DFT results

According to r2SCAN meta-GGA, InGa3Sb3As (space group Pmm2) (+1.5% uniaxial strain along [100]) has an E(ε) − E(0) of 1.607 meV per atom and a uniaxial stress (tension positive) of 1.125 GPa.

At the r2SCAN+SOC level, Pb3SnS4 (space group C2/m) ((001) plane strained biaxially by +1.5%) shows an E(ε) − E(0) of 3.272 meV per atom and a mean in-plane stress σ_∥ (positive = tensile) of 1.418 GPa.

At the DFT-LDA level, Ca3ZnO4 (space group Cmmm) (-1.6% uniaxial strain along [001]) shows an E(ε) − E(0) of 1.648 meV per atom and a uniaxial stress (tension positive) of -2.743 GPa.

According to r2SCAN meta-GGA, KCaBiI6 (space group P312) ((0001) plane strained biaxially by +0.8%) has an E(ε) − E(0) of 0.431 meV per atom and a mean in-plane stress σ_∥ (positive = tensile) of 0.186 GPa.

At the PET-OMat-S (machine-learned potential) level, ordered SrScIn0.75Ga0.25 (space group I4mm) (+2% uniaxial strain parallel to [110]) shows an E(ε) − E(0) of 2.433 meV per atom and a uniaxial stress (tension positive) of 1.174 GPa.

At the DFT-LDA level, Ga3Al3TeSe2S3 (space group P31m) ((0001) plane strained biaxially by -2%) shows an E(ε) − E(0) of 7.323 meV per atom and a mean in-plane stress σ_∥ (positive = tensile) of -2.527 GPa.

At the DFT-LDA level, ordered In0.5Al0.5Sb (space group R3m) ((0001) plane strained biaxially by +1.5%) shows an E(ε) − E(0) of 4.626 meV per atom and a mean in-plane stress σ_∥ (positive = tensile) of 1.534 GPa.

According to PBEsol+D3(BJ), AuPS2 (space group Cm) ([001] axis strained by +2.4%, remaining dimensions unchanged) has an E(ε) − E(0) of 2.614 meV per atom and a uniaxial stress (tension positive) of 1.863 GPa.

According to vdW-DF-C09, half-Heusler TiPdGe ((110) plane strained biaxially by +1.5%, remaining dimensions unchanged) has an E(ε) − E(0) of 7.242 meV per atom and a mean in-plane stress σ_∥ (positive = tensile) of 4.484 GPa.

At the r2SCAN+D3(BJ) level, ordered YSc0.5In0.5N2 (space group P4/mmm) ((001) plane strained biaxially by +3%) shows an E(ε) − E(0) of 25.49 meV per atom and a mean in-plane stress σ_∥ (positive = tensile) of 9.444 GPa.

At the MACE-MPA-0 (machine-learned potential) level, Al4NSb3 (space group I-42m) ([110] axis strained by +4.5%, remaining dimensions unchanged) shows an E(ε) − E(0) of 15.08 meV per atom and a uniaxial stress (tension positive) of 4.361 GPa.

According to DFT (PBEsol), Pb4CdSTe4 (space group R-3m) (+2% uniaxial strain parallel to [1-100]) has an E(ε) − E(0) of 1.752 meV per atom and a uniaxial stress (tension positive) of 0.917 GPa.